Relaxed structures from a DFT study of the aqueous cleavage of the Si-O bond of Si(OH)3-OSi(OH)2F (a cluster model of SiO2) by HF with H3O⁺; 3 further explicit waters, its parts already together

They can include metastable forms and fragments. Learned potentials proposed many of the starting structures.

The reactants' complex (2 F, 15 H, 10 O and 2 Si atoms, charge +1, singlet), relaxed in B3LYP-D4 in a continuum of water:
29
pbc="F F F"
O 0.024 0.638 2.136
Si 1.359 -0.275 1.903
O 2.57 0.635 1.365
F 1.854 -0.892 3.294
O 1.003 -1.545 0.958
Si 0.224 -2.052 -0.377
O 0.169 -3.669 -0.234
O -1.226 -1.317 -0.502
O 1.014 -1.581 -1.742
F 1.97 2.277 -0.576
O -1.437 1.202 -1.587
O -2.331 -0.627 1.869
O 1.032 0.979 -2.426
O -0.318 2.576 0.319
H 0.648 2.578 -0.061
H 2.421 1.265 0.608
H -0.272 -4.199 -0.916
H -1.731 -1.151 0.337
H 1.796 -2.079 -2.031
H 1.507 1.524 -1.667
H 1.138 0.003 -2.215
H -2.249 1.419 -2.073
H -3.105 -0.042 1.818
H -2.569 -1.321 2.506
H -0.866 0.188 2.157
H 0.047 1.15 -2.291
H -1.517 0.269 -1.269
H -0.279 1.935 1.091
H -0.876 2.115 -0.394

The products' complex (2 F, 15 H, 10 O and 2 Si atoms, charge +1, singlet), relaxed in B3LYP-D4 in a continuum of water:
29
pbc="F F F"
O 1.448 1.318 -0.507
Si 2.069 -0.108 -0.989
O 1.804 -0.345 -2.562
F 3.662 -0.078 -0.807
O 1.462 -1.356 -0.124
Si -2.161 1.222 0.303
O -1.27 1.416 -1.038
O -1.612 1.975 1.615
O -2.36 -0.399 0.509
F -3.604 1.845 0.001
O -0.956 -2.117 -0.878
O 1.355 -1.077 2.528
O -0.912 -0.61 -2.959
O 0.995 1.604 2.098
H 1.39 1.516 0.472
H 0.871 -0.44 -2.871
H -0.292 1.513 -0.934
H -0.657 1.867 1.88
H 1.441 -1.302 0.875
H -2.841 -0.742 1.279
H -1.543 -1.544 -0.287
H -1.011 -1.666 -1.796
H -0.011 -1.946 -0.56
H 0.605 -1.533 2.945
H 2.142 -1.385 3.007
H -1.413 -0.729 -3.782
H -1.252 0.202 -2.524
H 1.164 0.688 2.428
H 1.485 2.209 2.677

An intermediate (2 F, 15 H, 10 O and 2 Si atoms, charge +1, singlet), relaxed in B3LYP-D4 in a continuum of water:
29
pbc="F F F"
O 0.897 -3.377 0.854
Si 0.615 -1.822 1.21
O -0.96 -1.462 1.465
F 1.317 -1.456 2.605
O 1.238 -0.934 0.045
Si 1.524 0.176 -1.126
O 0.35 -0.867 -2.238
O 2.681 -0.145 -2.252
O 0.459 1.44 -1.359
F 2.532 1.116 -0.122
O -2.126 1.444 -0.575
O -1.352 1.171 1.85
O 1.004 2.138 2.023
O -1.971 -1.241 -1.016
H 0.57 -4.081 1.436
H -1.51 -1.501 0.636
H 0.225 -0.55 -3.149
H 3.541 0.268 -2.085
H 0.763 2.283 -0.987
H 1.405 1.927 2.881
H -1.24 1.533 -1.009
H -2.674 2.184 -0.877
H -0.565 -1.05 -1.859
H -0.397 1.571 1.916
H -1.719 1.378 0.912
H -1.249 0.176 1.863
H 1.623 1.786 1.351
H -2.661 -1.784 -1.429
H -2.32 -0.321 -0.962

The reactants' complex (2 F, 15 H, 10 O and 2 Si atoms, charge +1, singlet), relaxed in B3LYP-D4 in a continuum of water:
29
pbc="F F F"
O -1.551 -2.252 0.68
Si 0.088 -2.181 0.788
O 0.619 -1.354 2.057
F 0.655 -3.666 0.972
O 0.599 -1.64 -0.637
Si 0.648 -0.716 -1.971
O -0.798 -0.978 -2.709
O 1.829 -1.192 -2.975
O 0.706 0.859 -1.56
F 2.785 1.865 -0.311
O -1.578 1.569 -0.123
O -0.263 1.145 2.275
O 2.244 2.084 2.004
O -2.759 -0.544 -0.938
H -2.074 -2.55 1.443
H 0.282 -0.424 2.196
H -0.944 -0.667 -3.616
H 2.75 -0.924 -2.832
H 1.502 1.243 -1.112
H 2.806 1.51 2.549
H -1.977 2.434 -0.307
H -0.763 1.513 -0.678
H -2.2 -0.729 -1.751
H 1.309 1.769 2.149
H -0.824 1.362 1.491
H -0.781 1.384 3.06
H 2.561 1.95 0.709
H -2.456 -1.234 -0.269
H -2.413 0.365 -0.582

An intermediate (2 F, 15 H, 10 O and 2 Si atoms, charge +1, singlet), relaxed in B3LYP-D4 in a continuum of water:
29
pbc="F F F"
O -1.902 -1.834 1.762
Si -1.499 -0.281 1.81
O -0.328 0 2.889
F -2.822 0.523 2.211
O -1.051 0.227 0.285
Si -0.124 1.872 -0.242
O 1.204 0.841 -0.515
O -1.207 2.067 -1.459
O -0.435 2.334 1.309
F 0.764 3.202 -0.676
O -1.57 -1.31 -1.692
O 1.715 -1.444 0.245
O -0.388 -3.145 -0.008
O 3.45 1.627 -1.394
H -1.364 -2.455 1.202
H 0.036 0.903 2.883
H 2.096 1.217 -0.879
H -1.984 1.492 -1.493
H -0.088 3.197 1.58
H 1.95 -1.431 1.187
H -2.517 -1.345 -1.911
H -1.273 -0.398 -0.505
H -1.125 -1.016 -2.505
H 1.001 -2.127 0.154
H -0.825 -2.779 -0.807
H -0.31 -4.103 -0.138
H 1.352 -0.171 -0.171
H 3.393 2.019 -2.281
H 3.849 2.318 -0.839

An intermediate (2 F, 15 H, 10 O and 2 Si atoms, charge +1, singlet), relaxed in B3LYP-D4 in a continuum of water:
29
pbc="F F F"
O 0.545 1.335 -2.365
Si 1.367 0.884 -1.022
O 2.024 -0.579 -1.34
F 2.561 1.946 -0.816
O 0.51 0.725 0.295
Si -0.628 1.506 1.329
O -0.165 3.013 0.777
O 0.13 0.744 2.655
O -1.9 0.669 0.583
F -1.753 2.219 2.43
O -1.659 -1.509 -0.686
O 1.21 -1.477 2.487
O -1.225 -0.741 -3.091
O 0.684 -2.431 0.141
H 0.155 2.222 -2.418
H 2.534 -0.733 -2.149
H -0.643 3.749 1.184
H -0.293 0.892 3.515
H 0.764 -0.503 2.553
H -2.775 0.825 0.968
H -1.771 -0.628 -0.152
H -1.516 -1.236 -1.669
H -0.807 -1.938 -0.366
H 1.013 -1.88 1.567
H 2.176 -1.38 2.566
H -2.028 -0.438 -3.543
H -0.663 0.059 -2.983
H 1.282 -1.939 -0.475
H 0.873 -3.376 0.024

An intermediate (2 F, 15 H, 10 O and 2 Si atoms, charge +1, singlet), relaxed in B3LYP-D4 in a continuum of water:
29
pbc="F F F"
O 0.126 2.496 -1.856
Si 1.219 1.736 -0.935
O 2.081 0.679 -1.785
F 2.285 2.781 -0.351
O 0.498 1.008 0.366
Si -1.095 1.503 1.289
O -0.785 3.038 0.734
O -0.355 0.907 2.642
O -1.885 0.441 0.252
F -2.525 1.932 2.08
O -1.109 -1.699 -0.889
O 1.776 -0.921 1.229
O 0.648 -1.368 -2.802
O 0.075 -3.05 1.002
H -0.512 3.038 -1.356
H 1.613 -0.085 -2.21
H -1.45 3.704 0.963
H -0.902 0.935 3.441
H 1.027 0.163 0.778
H -2.843 0.378 0.394
H -1.376 -0.804 -0.46
H -0.44 -1.547 -1.633
H -0.665 -2.263 -0.174
H 2.032 -0.782 2.155
H 1.209 -1.731 1.223
H 1.159 -2.183 -2.944
H 0.241 -1.165 -3.662
H -0.497 -3.232 1.766
H 0.451 -3.908 0.744
